ordered WS0.5SeTe0.5 (space group P3m1); HLE17; computed direct band gap: 0.603 eV
InGaAl5P7 (space group R3m), (0001) biaxial strain, ε∥ = +2%, ε⊥ = 0; LDA; computed direct band gap: 1.161 eV